{"compound": "Cd3HgS2Se2", "space_group": "Cm, no. 8", "system": "(010) surface plane, 4.3 Å thick film", "method": "PBE+D3", "ionization potential [eV]": 5.96}
{"compound": "ScInN2", "space_group": "C2/m, no. 12", "system": "(010) surface plane, 6.5 Å thick film", "method": "r2SCAN meta-GGA", "ionization potential [eV]": 4.45}
{"compound": "alpha-quartz beryllium fluoride", "system": "(0001) surface plane, 7.0 Å thick film", "method": "PBE0@PBE", "electron affinity [eV]": 1.74}
{"compound": "HfTiS6", "space_group": "Pm", "system": "sheet, 2 layers", "method": "PBE+D3(BJ)", "remark": "doubtful", "electron affinity [eV]": 5.50}
{"compound": "TaNbW2Se8", "space_group": "Pmm2, no. 25", "method": "DFT-LDA", "density of states within about 0.4 eV of the Fermi level [states/eV per atom]": 0.381}
{"compound": "Ca3Hg3AsP2", "space_group": "P-6", "method": "DFT (PBEsol)", "volume [Å³/atom]": 22.4}
{"compound": "Cu2STe", "space_group": "P4mm", "method": "PBE+D3(BJ)", "lattice constant a [Å]": 3.679, "lattice constant c [Å]": 5.414}
{"compound": "Sn8Sb4BrCl3", "space_group": "R-3m, no. 166", "method": "DFT (PBE)", "volume [Å³/atom]": 31.1}